According to HSE06 on r2SCAN geometries, a Zn atom (bonded to 4 O at 1.91 to 2.14 Å) in a-InGaZnO4 (non-defective cell, melt-quench realization 1) (remark: such values missed their lab check; a learned potential made the glass) has a zinc-67 quadrupolar coupling C_Q of 25.7 MHz.